Computed values

Task: estimate the HSE06 result for monoclinic Na5InF8 (space group C2/m).
Answer: mean distance from the Na site to its 6 nearest neighbours 2.489 Å